According to r²SCAN+U, β-copper niobate (remark: the magnetic order is undecided) has a magnetic moment of 0.1 μ_B/atom.
According to r²SCAN+U, CsCrTiV2O8 [Cm] has an E_f of -2.6 eV/atom.
At the HSE06+D3 level, Cu2MgTe2 [R-3m] shows a computed bandgap of 1.5 eV.
According to HSE, Al3InP4 [Pmn21, no. 31] has a computed bandgap of 2.4 eV.
At the Meep, on r²SCAN+rVV10 with the gap of HSE06 level, Se3Sn4Te [Pm, no. 6] shows a 193 nm extinction ratio as a wire-grid polarizer of 13.0 dB and a wire grid polarizer transmission (193 nm) of 29 %.
According to r²SCAN+rVV10, alpha-AgSbS2 [C2/c] has a pressure derivative of the average refractive index (dn/dP) of 126.66 10⁻³ per GPa, a stress-optical constant C_max of 195.25 per TPa, a maximum acousto-optic figure of merit M_2 for longitudinal waves of 1150.18 10⁻¹⁵ s³/kg and a maximum n⁷p²/(ρv) for Brillouin scattering of 19590 10⁻⁹ m² s/kg.
According to r²SCAN+rVV10, Be3MgTe4 [Pm, no. 6] has a calculated density of 4.68 g/cm3, an energy relative to the most stable decomposition products of 37 meV atom⁻¹ and an atomization energy per atom of 3.49 eV/atom.
At the r²SCAN+rVV10 level, PbPt2Te3 [P-3m1, no. 164] shows a magnetic moment of 0.0 μ_B/atom.
According to perturbation theory (r²SCAN), LuWB4 [Pbam] (temperature: 600, bands: hse06, carriers: holes, doping: 19) has an ε_inf specified in the AMSET settings of 30.0.
At the r²SCAN level, Al2CGa [R-3m, no. 166] shows a volume per atom of 13 Å3/atom.
According to r²SCAN, Heusler GaLiPd2(110) surface has a WF of 4.1 eV.
According to r²SCAN, GeHgK2Te4(312) surface [I-42m, no. 121] has a surface energy σ of 0.3 J m⁻².
At the HSE level, Cl4CsGa2LiS2 [P31, no. 144] shows a computed E_g^dir of 4.43 eV, a bandgap calculated with spin–orbit coupling (SOC) of 4.43 eV, a calculated density of 2.86 g/cm3 and an energy relative to the most stable decomposition products of 26 meV atom⁻¹.
According to anisotropic Eliashberg theory in r²SCAN, CuNb2Ti [P4/nmm, no. 129] (spin-orbit: if heavy) has an anisotropic Eliashberg Tc with the r2SCAN functional (incl. SOC correction, if any) of 15.1 K.
At the r²SCAN+rVV10 level, Ca2SnSiO4I2 [P-1] shows an E_f of -2.5 eV/atom.
According to HSE, O3PtZn [R-3, no. 148] has a computed E_g^dir of 3.46 eV and a bandgap calculated with spin–orbit coupling (SOC) of 3.32 eV.